Computed values

| compound | space group | system | theory | result |
|---|---|---|---|---|
| NaSr3SbO6 | R-3c | - | r2SCAN+rVV10 | volume 14.4 Å³/atom |
| cubic PdMn2S4 | Fd-3m, no. 227 | - | r2SCAN | net magnetic moment 0.87 μB/atom |
| rhombohedral NbZr3C4 | R-3m, no. 166 | - | anisotropic Eliashberg theory in PBEsol | superconducting temperature by anisotropic Eliashberg theory 2.7 K |
| BaCu2Se2 | Pnma | (210) surface | r2SCAN | ionization energy 4.07 eV |